{"formula": "La3PbO", "sg": "Pm-3m", "case": "(100) surface", "xc": "r2SCAN", "surface energy σ [J/m²]": 0.79}
{"formula": "Li3BiO3", "sg": "P-3", "case": "(0001) surface", "xc": "r²SCAN+D4", "surface energy σ [J/m²]": 0.10}